Computed values

LDA gives HfI₈Zr (space group P2, No. 3) a theoretical band gap of 1.50 eV.
PBE predicts that cubic perovskite potassium magnesium fluoride (space group Pm3̄m, No. 221) (-1% equibiaxial strain in (110)) has a density of 3.061 g/cm³, a mean distance to the nearest neighbour of 2.175 Å, a shortest distance from Mg to its first shell of neighbours of 2.003 Å, a longest distance from Mg to its first shell of neighbours of 2.019 Å and a strain normal to the (110) plane of 0.618 %. Measurements on unstrained KMgF3 (perovskite, Pm-3m) find a density of 3.15 g/cm³ (single crystal, 293 K, bulk density).